HSE06 on r2SCAN+rVV10 geometries gives rock salt-type GaN:Be,Ti (4.17% Be, 4.17% Ti, relative to all cations) (stress-free, Ga44Be2Ti2N48 SQS supercell, one configuration) (remark: this method missed its lab check) a calculated electronic band gap (counting any defect levels) of 2.2 eV.
HSE06 on r2SCAN+rVV10 geometries gives Ba,Ta co-doped antipolar orthorhombic Pbca ZrO2 with 6.25% Ba and 12.5% Ta on the cation sites (stress-free, Zr26Ta4Ba2O64 SQS supercell, one configuration) (remark: not checked against measurements) a calculated electronic band gap (counting any defect levels) of 4.4 eV.
HSE06 on r2SCAN+rVV10 geometries gives perovskite BaZrO3 with 1 Bi for Ba and 1 Li for Ba in 8 formula units (lowest arrangement found, stress-free, space group P4mm) (remark: not checked against measurements) a calculated electronic band gap of 4.9 eV.
HSE06 on r2SCAN+rVV10 geometries predicts that monoclinic (P21/c) ZrO2 with Mg on 3.12% of the cation sites and Nb on 6.25% of the cation sites (stress-free, one quasi-random Zr29Nb2MgO64 cell) (remark: not checked against measurements) has a calculated electronic band gap (counting any defect levels) of 4.6 eV.
PBEsol gives polar orthorhombic (Pca21) HfO2 with Sn on 6.25% of the cation sites (clamped to the polar phase's (111) plane at +2% biaxial strain, in its own lowest orientation, one quasi-random Hf30Sn2O64 cell) (remark: not checked against measurements) a calculated electronic band gap (counting any defect levels) of 3.8 eV.
r²SCAN gives polar orthorhombic Hf0.5Zr0.5O2 (space group Pca2_1) with 6.25% of the cations replaced by Ba and 6.25% by W (stress-free, Hf14Zr14Ba2W2O64 SQS supercell, one configuration) (remark: not checked against measurements) a calculated electronic band gap (counting any defect levels) of 2.9 eV.
r2SCAN+rVV10 predicts that Al,V co-doped antipolar orthorhombic Pbca HfO2 with 3.12% Al and 3.12% V on the cation sites (stress-free, Hf30AlVO64 SQS supercell, one configuration) (remark: not checked against measurements) has a calculated electronic band gap (counting any defect levels) of 2.0 eV.
rev-vdW-DF2 with spin-orbit coupling gives a bilayer of α-In2Se3-type Al2Se3 (fourfold side down) in AbBcA BcCaB stacking (stacking written from the bottom layer up, anion sites capitalized) (remark: not checked against measurements; rough, as the gap is nearly or fully closed) a calculated electronic band gap of 0.1 eV.
HSE06 on r2SCAN+rVV10 geometries gives perovskite BaTiO3 with 2 Sr for Ba and 2 Hf for Ti in 8 formula units (one quasi-random cell, stress-free, space group Cm) (remark: not checked against measurements) a calculated electronic band gap of 4.0 eV.
HSE06 on r2SCAN+rVV10 geometries predicts that wurtzite AlN with Mg and Zr substituting for 12.5% and 12.5% of all cations, respectively, and confined to every second (0001) plane (stress-free conditions, Al36Mg6Zr6N48 computational cell, 48 formula units reversing polarization by the lowest-barrier unconstrained path located) has a calculated electronic band gap (at the transition state) of 3.3 eV.
HSE06 on r2SCAN+rVV10 geometries gives Tb-doped monoclinic Hf0.5Zr0.5O2 (P21/c) with Tb on 12.5% of cation sites and charge-compensating vacancies on 3.12% of O sites (stress-free, Hf14Zr14Tb4O62 SQS supercell, one configuration) (remark: not checked against measurements; 4f levels left out) a calculated electronic band gap (counting any defect levels) of 5.2 eV.
DD-PBE0 on r2SCAN+rVV10 geometries gives a (001) superlattice of perovskite SrTiO3 and CaTiO3 (1 and 3 cation planes in turn, stress-free, space group Pmc21) (remark: not checked against measurements) a calculated electronic band gap of 3.9 eV.